Computed values

A Mg atom occupying a Hf lattice site next to a Sc atom occupying a Hf lattice site in monoclinic hafnia in P21/c (charge -1, atom: Sc with 6 O at 2.07 to 2.25 Å, part of the defect) was studied in r2SCAN, where its Bader charge of Sc (ground state) equals 2.09 e.